W₇Ta (space group P4/mmm, #123), (1 0 1) surface by r2SCAN meta-GGA -> γ_surf 3.9 J m⁻²
ThCa₄Ge₃ (space group P3̄1m, #162), (101̄1) surface by r2SCAN meta-GGA -> γ_surf 0.9 J m⁻²
AlFeLi₂O₄ (space group C222₁, #20), (2 2 1) surface by r2SCAN+U (remark: may be polar) -> γ_surf 1.4 J m⁻²
Li2Pd2Be (space group Pm), (001) surface by r2SCAN meta-GGA -> γ_surf 0.9 J m⁻²
AlHfMn₂ (space group Fm3̄m, #225), (1 1 0) surface by r2SCAN meta-GGA -> γ_surf 1.7 J m⁻²
BeGeN₂ (space group Pna2₁, #33), (1 2 0) surface by r2SCAN meta-GGA -> γ_surf 2.1 J m⁻²
Zn₃Li₄S₅ (space group I4̄m2, #119), (1 0 1) surface by r2SCAN meta-GGA (remark: may be polar) -> γ_surf 0.6 J m⁻²
Nb₅Bi₂Na₇O₂₁ (space group R3, #146), (101̄1) surface by r2SCAN meta-GGA (remark: may be polar) -> γ_surf 1.1 J m⁻²
Al₇Ti₃ (space group P4̄m2, #115), (1 1 5) surface by r2SCAN meta-GGA -> γ_surf 1.5 J m⁻²
Ac₆RbP₅Te₂ (space group P6₃/mmc, #194), (0001) surface by r2SCAN meta-GGA -> γ_surf 0.4 J m⁻²
AcSr₄AsSe₄ (space group P2₁/m, #11), (3 0 1̄) surface by r2SCAN+rVV10 -> γ_surf 0.6 J m⁻²
PtNi₂Si₆ (space group C2/c, #15), (1 3 1̄) surface, spin-restricted by r2SCAN meta-GGA -> γ_surf 1.0 J m⁻²
V₁₁IrMg₆O₃₆ (space group Cm, #8), (1 0 0) surface by r2SCAN meta-GGA (remark: may be polar) -> γ_surf 0.7 J m⁻²
Cd₂Sb₄SiBr₈ (space group P3m1, #156), (101̄4) surface by r2SCAN+rVV10 (remark: may be polar) -> γ_surf 0.3 J m⁻²
Ca₄Sr₄Ba₄H₅F₁₉ (space group P3m1, #156), (011̄2) surface by r2SCAN meta-GGA -> γ_surf 0.5 J m⁻²
Au₁₂Ti (space group Im3̄, #204), (1 1 1) surface by r2SCAN meta-GGA -> γ_surf 1.0 J m⁻²
Zn4Ti3Ge3O16 (space group R32), (11-20) surface by r2SCAN meta-GGA -> γ_surf 1.2 J m⁻²
CoRu3 (space group P63/mmc), (10-10) surface by r2SCAN meta-GGA -> γ_surf 2.8 J m⁻²
PaFrO₃ (space group Pm3̄m, #221), (2 1 1) surface by r2SCAN+rVV10 -> γ_surf 1.0 J m⁻²
ordered ZnSn₀.₅Ge₀.₅As₂ (space group I4̄, #82), (1 2 1) surface by r2SCAN meta-GGA -> γ_surf 0.7 J m⁻²
pure-silica chabazite (SiO2) (space group R-3m), (10-14) surface by r2SCAN meta-GGA -> γ_surf 1.0 J m⁻² [lab value: SiO2 (amorphous): mean surface energy = 0.26 J/m² (296 K, total surface energy, anhydrous, heat of solution)]
TiFeCoAl (space group F-43m), (331) surface, no spin by r2SCAN meta-GGA (remark: may be polar) -> γ_surf 3.3 J m⁻²
Mg₃BSb₃ (space group P6₃/m, #176), (101̄0) surface by r2SCAN+rVV10 -> γ_surf 0.4 J m⁻²
Sc₃CSb (space group Pm3̄m, #221), (1 1 0) surface by r2SCAN+rVV10 -> γ_surf 1.6 J m⁻²
Ti3Si (space group Pm-3m), (111) surface by r2SCAN meta-GGA -> γ_surf 1.9 J m⁻²
Al₃OsLu₂ (space group P6₃/mmc, #194), (112̄0) surface by r2SCAN meta-GGA -> γ_surf 1.6 J m⁻²
AlFe₄Ti₂Sb (space group P4/mmm, #123), (0 0 1) surface, spin-restricted by r2SCAN meta-GGA -> γ_surf 2.8 J m⁻²
In₄GeS₄ (space group Pa3̄, #205), (1 1 0) surface by r2SCAN meta-GGA -> γ_surf 0.7 J m⁻²
ReHfCsN₄ (space group P6₃, #173), (0001) surface by r2SCAN+rVV10 (remark: may be polar) -> γ_surf 1.3 J m⁻²
Li2SrSiO4 (space group Ama2), (100) surface by r2SCAN meta-GGA (remark: may be polar) -> γ_surf 2.5 J m⁻²
Mg2NiRhSb2 (space group P-4m2), (201) surface, no spin by r2SCAN meta-GGA -> γ_surf 1.1 J m⁻²
Y2GaSn (space group P21/m), (111) surface by r2SCAN meta-GGA -> γ_surf 1.0 J m⁻²